Calculated properties

| crystal | space group | case | method | remark | result |
|---|---|---|---|---|---|
| Al4Sb3P | P-43m | -3% biaxial strain in the (001) plane | HSE06@PBE | - | calculated band gap 1.26 eV |
| Zn₃Pb₅O₈ | Imm2 | - | vdW-DF-C09 | doubtful: it relaxed to a cell whose proportions differ from the given one's by over 8% | formation energy -1.20 eV/atom |
| YScAlN₃ | Imm2 | (010) biaxial strain, ε = -2% | PET-OMat-S (machine-learned potential) | - | volume 11.5 Å³/atom |
| YInAl₂O₆ | Cm | - | PBE | - | electron effective mass 0.36 m_e |
| ordered CdSe₀.₂Te₀.₈ | R3m | - | MACE-MPA-0 (machine-learned potential) | - | bulk modulus 34 GPa |
| Cr₃Hf₂ZrN₆ | Amm2 | - | PBEsol | - | lattice constant a 4.366 Å; lattice constant b 4.368 Å; lattice constant c 12.92 Å; density 9.273 g/cm³; mean distance to the nearest neighbour 2.080 Å; shortest distance from Zr to its first shell of neighbours 2.183 Å |
| ordered In₀.₈Ga₀.₂Sb | R3m | - | PET-OMAD-S (machine-learned potential) | - | formation energy -0.07 eV/atom |
| Sc₂InN₃ | C2/m | -1.5% strain applied along the [001] axis | PBEsol | - | lattice constant a 16.64 Å; lattice constant b 3.224 Å; lattice constant c 5.477 Å; density 5.899 g/cm³; mean distance to the nearest neighbour 2.224 Å; shortest distance from In to its first shell of neighbours 2.276 Å |